Simulation summary

With PBEsol on r²SCAN+rVV10 geometries, we obtain for a short-circuited TiN(111)/HfO2(001)/TiN(111) capacitor with a polar Pca2_1 film and Ti-terminated electrodes (8 cation planes thick, rock-salt TiN strained to fit the film, abrupt single-domain model, polarization counted from cubic fluorite, with 1/2 O removed and 1/2 N added for each outermost cation at its top interface, polarized away from the top interface) (remark: not checked against measurements; includes any change in the interface's reconstruction) an energy change from the stoichiometric interface (relative to O2 and N2 at 0 K, uncorrected) of 1.80 eV per O replaced.